Computed values

Q: What does HSE give for an Ir interstitial in beta-Si3N4 in P63/m, hexagonal (charge 0, spin 1/2, about C1 symmetry, nucleus: Ir with 3 N at 2.23 to 2.43 Å and 1 Si at 2.34 Å, part of the defect and with the most spin) (remark: transition-metal guests' couplings missed their lab check; much of the isotropic part may be the PAW potential's error; the PAW potential made test molecules' isotropic parts too large; the orbital term is left out, and may be large; the isotropic part lacks core polarization; in a test radical the isotropic part was over 25% off the all-electron value)?
A: The principal value of A(¹⁹³Ir) with the smallest absolute value is 85.1 MHz, the intermediate-magnitude principal component of the Ir-193 HFC tensor is 120 MHz and the principal ¹⁹³Ir hyperfine coupling constant (largest in magnitude) is 137 MHz.